Computed values

| Formula | System | Theory | Remark | Arrhenius E$_{a}$ for molecular desorption at 250 °C [eV] | log10 of the pre-exponential factor for molecular desorption in s⁻¹ at 250 °C | log10 of the molecular desorption rate constant in s⁻¹ at 150 °C | log10 of the molecular desorption rate constant in s⁻¹ at 250 °C |
|---|---|---|---|---|---|---|---|
| methylated amorphous SiO2 (a model of SiOCH), with 2.8 Si-CH3 and 1.4 OH per nm² | (ethylcyclopentadienyl)(pyrrolyl)ruthenium adsorbed on a full inhibitor layer of bis(dimethylamino)dimethylsilane (bound by SiMe2(NMe2)2 + H* → SiC4H12N* + C2H7N; 0.7 per nm²), 1.45 nm² cell | transition-state theory on r²SCAN+rVV10 | not checked against measurements; one patch of a glass that a learned potential made; the slab may have a lower form; with estimated vibrations | 0.58 | 18.0 | 11.0 | 12.3 |